Calculated properties

interstitial C at the interfaces of SiO2 with both polar surfaces of 4H-SiC, 4.5 Å into the amorphous SiO2 from interface 2, the C face, (000-1), of 4H-SiC against SiO2, bonded to 1 O + 1 Si at charge +2, bonded to 1 O + 2 Si at charge -2 by HISS (remark: one site in one model; includes a wider rearrangement of the stack; the same calculation in HSE06 missed its lab check) → trap energy ET − EV for the +1/0 transition, with EV of 4H-SiC 0.67 eV